Simulation summary

Crystal, Symmetry, Case, Functional, Remark, Result
Co4CrTi, #216, -0.75% biaxial strain in the (001) plane, DFT (PBEsol), -, density of states within about 0.2 eV of the Fermi level 1.522 states/eV per atom; spin polarisation near the Fermi level -9.96 %; largest spin moment on one atom 2.577 μB
CaO6PbTa2, #123, at 8 GPa, DFT (PBEsol), -, density of states within about 0.2 eV of the Fermi level 0.364 states/eV per atom
WTa2, I4/mmm, -, DFT (r2SCAN), -, density of states within about 0.2 eV of the Fermi level 0.899 states/eV per atom; mean Fermi velocity 5.447 10⁵ m/s
CK4SeZn, #160, -, DFT-LDA, doubtful, density of states within about 0.2 eV of the Fermi level 0.101 states/eV per atom
B4Hf3Ti, #65, at 6 GPa, optB86b-vdW, -, density of states within about 0.2 eV of the Fermi level 0.510 states/eV per atom
CoPt3GeSi3, Pm, "+2% biaxial strain in the (010) plane, other dimensions held", DFT (PBEsol), -, density of states within about 0.2 eV of the Fermi level 0.318 states/eV per atom
La2FeP2Se, P-6m2, -, DFT (PBEsol), -, density of states within about 0.2 eV of the Fermi level 0.637 states/eV per atom; spin polarisation near the Fermi level -99.50 %; largest spin moment on one atom 3.250 μB
SiSn2, #74, -, DFT (r2SCAN), -, density of states within about 0.2 eV of the Fermi level 0.058 states/eV per atom
Cr2AlNbSe6, R3, +0.75% biaxial strain in the (0001) plane, DFT (PBE), -, density of states within about 0.2 eV of the Fermi level 0.316 states/eV per atom; spin polarisation near the Fermi level -57.29 %; largest spin moment on one atom 3.100 μB
AgCoGe2, #31, at 4.5 GPa, DFT-LDA, -, density of states within about 0.2 eV of the Fermi level 0.377 states/eV per atom
Mo3N4W, #12, "+3% uniaxial strain along [010], other dimensions held", DFT (PBEsol), -, "density of states within about 0.2 eV of the Fermi level 0.459 states/eV per atom; energy relative to the unstrained cell 16.38 meV/atom; uniaxial stress, positive in tension 17.51 GPa"
palladium (Pd), #227, -, DFT-LDA, -, density of states within about 0.2 eV of the Fermi level 1.438 states/eV per atom
CrN3Ti2, #164, -, AM05, -, density of states within about 0.2 eV of the Fermi level 0.499 states/eV per atom; spin polarisation near the Fermi level 17.49 %; largest spin moment on one atom 1.994 μB
AlCo2Mo, #123, on the lattice of TiCo2Al, PW91, -, density of states within about 0.2 eV of the Fermi level 0.865 states/eV per atom; mean Fermi velocity 2.260 10⁵ m/s; spin polarisation near the Fermi level 50.44 %; largest spin moment on one atom 1.104 μB
CoGe4NiPd2, #6, -, DFT (PBE), -, density of states within about 0.2 eV of the Fermi level 0.309 states/eV per atom
vanadium(V) oxide (V2O5), #139, at 4 GPa, PBE+D2, -, density of states within about 0.2 eV of the Fermi level 0.283 states/eV per atom